When the reaction Mo(CO)6 → Mo(CO)6* (between the inhibitors) at a full inhibitor layer of pyridine (bound by pyridine → C5H4N* + ½ H2; 4.6 per nm²), less one molecule per cell, on bare Mo(110) slab (1.54 nm² periodic slab, gas held at 10 Pa) is calculated with transition-state theory on optB88-vdW//r2SCAN+rVV10 (remark: not checked against measurements; from a constrained structure, not a true saddle; other bonds change too; the product can fall back, so it assumes a further step that takes 1 s; the top may be a constrained point on the way into the layer; with estimated vibrations), the log10(net TOF / s⁻¹) at 150 °C, without competing reactions is 1.1, the log10(net TOF / s⁻¹) at 250 °C, without competing reactions is 0.2 and the log10(net TOF / s⁻¹) at 350 °C, without competing reactions is -2.0.
We ran transition-state theory on rev-vdW-DF2//r2SCAN+rVV10 on the reaction AlMe3 → AlMe2* + Me* (AlMe3 = trimethylaluminium) at a full inhibitor layer of (dimethylamino)trimethylsilane (bound by SiMe3(NMe2) → SiC5H14N* + ½ H2; 1.9 per nm²) on bare Ru(0001) slab (1.57 nm² periodic slab, gas held at 10 Pa) (remark: not checked against measurements; from a constrained structure, not a true saddle; other bonds change too; the inhibitors move aside, over an unknown barrier; the product can fall back, so it assumes a further step that takes 1 s; the top may be a constrained point on the way into the layer; with estimated vibrations) and found that its log10(net TOF / s⁻¹) at 150 °C, without competing reactions is 0.9, its log10(net TOF / s⁻¹) at 250 °C, without competing reactions is -0.2 and its log10(net TOF / s⁻¹) at 350 °C, without competing reactions is -2.3.
We ran transition-state theory on r2SCAN+rVV10 on the reaction Ta(NMe2)5 → C10H29N5Ta* + H* (by C-H scission; Ta(NMe2)5 = pentakis(dimethylamido)tantalum) on bare Cu(111) slab (0.88 nm² periodic slab, gas held at 10 Pa) (remark: this method missed its lab check on sticking probabilities; assumes that the H is carried off; crowded by its periodic images) and found that its log10(net TOF / s⁻¹) at 150 °C, without competing reactions is 4.1, its log10(net TOF / s⁻¹) at 250 °C, without competing reactions is 4.0, its log10(net TOF / s⁻¹) at 350 °C, without competing reactions is 3.8 and its log10(net TOF / s⁻¹) at 450 °C, without competing reactions is 3.4.
We ran transition-state theory on r2SCAN+rVV10 on the reaction Ru(tmm)(CO)3 → Ru(tmm)(CO)2* + CO (Ru(tmm)(CO)3 = tricarbonyl(trimethylenemethane)ruthenium) at a full inhibitor layer of bis(dimethylamino)dimethylsilane (bound by SiMe2(NMe2)2 + H* → SiC4H12N* + C2H7N; 1.4 per nm²), less one molecule per cell, on Cu$_2$O(100) with 5.6 bridging OH/nm² (model of native copper oxide) (1.43 nm² periodic slab, gas held at 10 Pa) (remark: not checked against measurements; an unconfirmed saddle; with estimated vibrations) and found that its log10(net TOF / s⁻¹) at 150 °C, without competing reactions is -6.9, its log10(net TOF / s⁻¹) at 250 °C, without competing reactions is -5.7 and its log10(net TOF / s⁻¹) at 350 °C, without competing reactions is -4.9.
When the reaction HfCp2Me2 → Hf(C5H5)2Me* + Me* (HfCp2Me2 = bis(cyclopentadienyl)dimethylhafnium) on clean TiN(100) surface (1.16 nm² periodic slab, gas held at 10 Pa) is calculated with transition-state theory on optB88-vdW//r2SCAN+rVV10 (remark: r2SCAN+rVV10 missed its lab check on sticking probabilities; the product can fall back, so it assumes a further step that takes 1 s), the log10(net TOF / s⁻¹) at 150 °C, without competing reactions is -10.5, the log10(net TOF / s⁻¹) at 250 °C, without competing reactions is -11.0, the log10(net TOF / s⁻¹) at 350 °C, without competing reactions is -11.4 and the log10(net TOF / s⁻¹) at 450 °C, without competing reactions is -11.6.
When the reaction O-H* + AlMe3 → O-AlMe2* + CH4 (AlMe3 = trimethylaluminium) at a full inhibitor layer of aniline (bound by aniline + OH* → C6H6N* + H2O; 4.5 per nm²) on amorphous Al2O3 with 7.2 OH per nm² (1.11 nm² cell, gas at 10 Pa) is calculated with transition-state theory on r2SCAN+rVV10 (remark: not checked against measurements; one patch of a glass that a learned potential made; the slab has a lower form; with estimated vibrations), the log10(net TOF / s⁻¹) at 150 °C, without competing reactions is -10.4, the log10(net TOF / s⁻¹) at 250 °C, without competing reactions is -9.1 and the log10(net TOF / s⁻¹) at 350 °C, without competing reactions is -8.2.
We ran transition-state theory on r2SCAN+rVV10 on the reaction N-H* + Ru(EtCp)2 → N-Ru(EtCp)* + EtCpH (Ru(EtCp)2 = bis(ethylcyclopentadienyl)ruthenium) at a full inhibitor layer of butyltrihydroxysilane (bound by Si(nBu)(OH)3 + NH2* → SiC4H11O3* + NH3; 3.4 per nm²), less one molecule per cell, on NH$_2$/NH-terminated amorphous Si$_3$N$_4$ (4.3 NH$_2$/nm², 4.3 NH/nm²) (1.16 nm² periodic slab, gas held at 10 Pa) (remark: not checked against measurements; an unconfirmed saddle; its edge-sharing tetrahedra may be unusually reactive; one patch of a glass that a learned potential made; the reference layer relaxed to a lower form; the separated products may be too high; the slab has a lower form; with estimated vibrations) and found that its log10(net TOF / s⁻¹) at 150 °C, without competing reactions is -28.8, its log10(net TOF / s⁻¹) at 250 °C, without competing reactions is -23.5 and its log10(net TOF / s⁻¹) at 350 °C, without competing reactions is -19.9.
When the reaction C3H9Si* + H2O → C3H10OSi + H* at a full inhibitor layer of (dimethylamino)trimethylsilane (bound by SiMe3(NMe2) → SiC3H9* + C2H6N*; 1.3 per nm²) on bare C54 TiSi$_2$(001) surface (1.57 nm² periodic slab, gas held at 10 Pa) is calculated with transition-state theory on r2SCAN+rVV10 (remark: this method missed its lab check on layers' densities and losses; a higher saddle may lie on the way; the slab has a lower form), the log10(net TOF / s⁻¹) at 150 °C, without competing reactions is 3.3, the log10(net TOF / s⁻¹) at 250 °C, without competing reactions is 2.8, the log10(net TOF / s⁻¹) at 350 °C, without competing reactions is 2.5 and the log10(net TOF / s⁻¹) at 450 °C, without competing reactions is 2.2.
We ran transition-state theory on HSE06-D3(BJ)//r2SCAN+rVV10 on the reaction Ge-H* + PCl3 → Ge-Cl* + PHCl2 on Si$_{0.5}$Ge$_{0.5}$(100)(2×1) at 1 ML H coverage (one H on each dimer atom) (1.22 nm² periodic slab, gas held at 10 Pa) (remark: r2SCAN+rVV10 missed its lab check on sticking probabilities; a lower path may exist; one random arrangement of the alloy) and found that its log10(net TOF / s⁻¹) at 150 °C, without competing reactions is -10.2, its log10(net TOF / s⁻¹) at 250 °C, without competing reactions is -8.2, its log10(net TOF / s⁻¹) at 350 °C, without competing reactions is -6.8 and its log10(net TOF / s⁻¹) at 450 °C, without competing reactions is -5.8.
When the reaction Mo(NtBu)2(NMe2)2 → Mo(NtBu)(NMe2)2* + NtBu* (Mo(NtBu)2(NMe2)2 = bis(tert-butylimido)bis(dimethylamido)molybdenum) at a full inhibitor layer of acetic acid (bound by AcOH → C2H3O2* + ½ H2; 7.4 per nm²), less one molecule per cell, on bare W(110) slab (1.48 nm² periodic slab, gas held at 10 Pa) is calculated with transition-state theory on optB88-vdW//r2SCAN+rVV10 (remark: not checked against measurements; a surface atom is drawn up, over an unknown barrier; from a constrained structure, not a true saddle; the final products' energy is unknown; the inhibitors move aside, over an unknown barrier; with estimated vibrations), the log10(net TOF / s⁻¹) at 150 °C, without competing reactions is -96.7, the log10(net TOF / s⁻¹) at 250 °C, without competing reactions is -79.5 and the log10(net TOF / s⁻¹) at 350 °C, without competing reactions is -67.8.
When the reaction SiMe3(NMe2) → SiMe3* + NMe2* (SiMe3(NMe2) = (dimethylamino)trimethylsilane) on a-Ta$_2$O$_5$ slab with 4.7 surface OH per nm² (1.27 nm² periodic slab, gas held at 10 Pa) is calculated with transition-state theory on ωB97M-V//r2SCAN+rVV10 (remark: r2SCAN+rVV10 missed its lab check on sticking probabilities; one patch of a glass that a learned potential made; the product can fall back, so it assumes a further step that takes 1 s; the slab has a lower form; with estimated vibrations), the log10(net TOF / s⁻¹) at 150 °C, without competing reactions is 0.1, the log10(net TOF / s⁻¹) at 250 °C, without competing reactions is -2.2, the log10(net TOF / s⁻¹) at 350 °C, without competing reactions is -4.2 and the log10(net TOF / s⁻¹) at 450 °C, without competing reactions is -5.6.
When the reaction PH2(tBu) → PH(tBu)* + H* (opening one of the surface's Si-O bonds; PH2(tBu) = (tert-butyl)phosphine) on dehydrated a-SiO$_2$ (1.4 free OH nm⁻², strained and exposed Si) (1.45 nm² periodic slab, gas held at 10 Pa) is calculated with transition-state theory on HSE06-D3(BJ)//r2SCAN+rVV10 (remark: r2SCAN+rVV10 missed its lab check on sticking probabilities; one patch of a glass that a learned potential made; the product can fall back, so it assumes a further step that takes 1 s; the slab has a lower form; with estimated vibrations), the log10(net TOF / s⁻¹) at 150 °C, without competing reactions is -4.6, the log10(net TOF / s⁻¹) at 250 °C, without competing reactions is -4.9, the log10(net TOF / s⁻¹) at 350 °C, without competing reactions is -6.2 and the log10(net TOF / s⁻¹) at 450 °C, without competing reactions is -7.1.
When the reaction O-[C3H9Si]* + MoCl5 → O-MoCl4* + [C3H9Si]Cl at a full inhibitor layer of (dimethylamino)trimethylsilane (bound by SiMe3(NMe2) + H* → SiC3H9* + C2H7N; 2.5 per nm²), less one molecule per cell, on a-Si$_2$N$_2$O with NH$_2$, OH and NH surface densities of 1.7, 3.4 and 3.4 nm⁻² (1.18 nm² periodic slab, gas held at 10 Pa) is calculated with transition-state theory on rev-vdW-DF2//r2SCAN+rVV10 (remark: not checked against measurements; its edge-sharing tetrahedra may be unusually reactive; one patch of a glass that a learned potential made; the slab has a lower form; with estimated vibrations), the log10(net TOF / s⁻¹) at 250 °C, without competing reactions is -19.6, the log10(net TOF / s⁻¹) at 400 °C, without competing reactions is -16.0 and the log10(net TOF / s⁻¹) at 550 °C, without competing reactions is -13.7.
When the reaction Ru(EtCp)2 → Ru(EtCp)* + EtCp* (Ru(EtCp)2 = bis(ethylcyclopentadienyl)ruthenium) at a full inhibitor layer of butanethiol (bound by BuSH → C4H9S* + ½ H2; 6.1 per nm²) on bare Co(0001) slab (1.47 nm² periodic slab, gas held at 10 Pa) is calculated with transition-state theory on r2SCAN+rVV10 (remark: not checked against measurements; a surface atom is drawn up, over an unknown barrier; from a constrained structure, not a true saddle; the final products' energy is unknown; the top may be a constrained point on the way into the layer; with estimated vibrations), the log10(net TOF / s⁻¹) at 150 °C, without competing reactions is -53.2, the log10(net TOF / s⁻¹) at 250 °C, without competing reactions is -43.3 and the log10(net TOF / s⁻¹) at 350 °C, without competing reactions is -36.5.
We ran transition-state theory on HSE06-D3(BJ)//r2SCAN+rVV10 on the reaction MoCl5 → MoCl4* + Cl* at a full inhibitor layer of 3-hexyne (bound by hexyne + H* → C6H11*; 2.7 per nm²), less one molecule per cell, on a-TiO$_2$ slab with 4.1 surface OH per nm² (1.46 nm² periodic slab, gas held at 10 Pa) (remark: not checked against measurements; an unconfirmed saddle; one patch of a glass that a learned potential made; the product can fall back, so it assumes a further step that takes 1 s; with estimated vibrations) and found that its log10(net TOF / s⁻¹) at 250 °C, without competing reactions is -1.3, its log10(net TOF / s⁻¹) at 400 °C, without competing reactions is -3.4 and its log10(net TOF / s⁻¹) at 550 °C, without competing reactions is -5.3.
When the reaction Ru(tmm)(CO)3 → Ru(tmm)(CO)2* + CO (Ru(tmm)(CO)3 = tricarbonyl(trimethylenemethane)ruthenium) at a full inhibitor layer of aniline (bound by aniline + OH* → C6H6N* + H2O; 4.2 per nm²), less one molecule per cell, on a-HfO$_2$ slab with 6.7 surface OH per nm² (1.19 nm² periodic slab, gas held at 10 Pa) is calculated with transition-state theory on optB88-vdW//r2SCAN+rVV10 (remark: not checked against measurements; from a constrained structure, not a true saddle; one patch of a glass that a learned potential made; with estimated vibrations), the log10(net TOF / s⁻¹) at 150 °C, without competing reactions is -21.2, the log10(net TOF / s⁻¹) at 250 °C, without competing reactions is -17.2 and the log10(net TOF / s⁻¹) at 350 °C, without competing reactions is -14.5.